| Crystal | Symmetry | Method | Formation energy from the elements [eV per atom] |
|---|---|---|---|
| MoSi₂V₅ | P-4m2, no. 115 | mBEEF | -0.45 |